Simulation summary

At the GGA-PBEsol level, a neutral Mg monovacancy (next to 9 Mg and 3 Pb) in Mg5Pb in R32 (24 atoms/cell) (remark: doubtful) shows a density of states within about 0.4 eV of the Fermi level of 0.446 states/eV per atom.
At the r²SCAN level, Si2CGe in Cm shows a density of states within about 0.4 eV of the Fermi level of 0.091 states/eV per atom.
According to GGA-PBEsol, a sheet of CuO has a density of states within about 0.4 eV of the Fermi level of 0.455 states/eV per atom.
At the GGA-PBEsol level, ordered Ta0.25Nb0.75N in Cm shows a density of states within about 0.4 eV of the Fermi level of 0.144 states/eV per atom.
At the GGA-PBEsol level, Bi2Ta3NbGe4Sb2 in I4mm shows a density of states within about 0.4 eV of the Fermi level of 0.304 states/eV per atom and an energy of mixing from BiNb2Ge2Sb and BiTa2Ge2Sb in the P4mm structure of -2.708 meV/atom.
At the LDA level, a neutral S monovacancy (next to 3 Sc) in ScVS2Se2 in P3m1 (24 atoms/cell) shows a density of states within about 0.4 eV of the Fermi level of 0.495 states/eV per atom, a spin polarisation near the Fermi level of -10.55 %, a net spin moment of the cell of 3.066 μB and a largest spin moment on one atom of 0.957 μB.
At the AM05 level, substitutional Cu on the Mg site in MgSnSb2 in R3m (Cu doping level: 25%) shows a density of states within about 0.4 eV of the Fermi level of 0.278 states/eV per atom.
According to LDA, substitutional Se on the I site in InVP2I2 in P-6m2 (on 1 of 8 sublattice sites) has a density of states within about 0.4 eV of the Fermi level of 0.523 states/eV per atom.